r2SCAN gives Ta4FeRu3 in I4/mmm a Fermi-level DOS including spin-orbit effects of 0.68 per eV per atom and an atomization energy per atom with SOC of 6.94 eV atom⁻¹.